DFT results

| Formula | Symmetry | Theory | V/N [A^3/atom] |
|---|---|---|---|
| CaBrCl | P3m1 | r2SCAN+rVV10 | 29.8 |
| Bi$_3$Zr$_{13}$ | Amm2 | r2SCAN | 23.6 |
| Fe2Co3 | I4/mmm | r2SCAN | 11.3 |
| NiMn$_3$Hf$_4$ | P2/m | r2SCAN | 17.3 |